DFT results

At the PET-OMat-S (machine-learned potential) level, the V_Ti⁰ defect (site 1 of 2) in Ba2SrTi3O9 in Pm (30-atom supercell, referenced to the pure elements) shows a defect formation energy of 14.07 eV.
According to PET-OMat-S (machine-learned potential), the V_Sb⁰ defect in In2GaAs2Sb in P-3m1 ((0001) biaxial strain ε = -0.8% (indexed on the ordered crystal's axes), 24 atoms per cell, elemental reference states) has a defect formation energy of 0.05 eV.
At the PET-OMAD-S (machine-learned potential) level, the Na_Au⁰ defect in Au2Na in Fd-3m (supercell size: 24 atoms, chemical potential limit: Na-rich) shows a defect formation energy of 0.09 eV.
At the PBE+D3 level, a neutral Mg vacancy (site 3 of 3) in Mg5ZnO6 in Cmmm (24-atom cell, from the pure elements) (remark: doubtful: it includes the strain energy of another functional's geometry) shows a defect formation energy of 7.95 eV.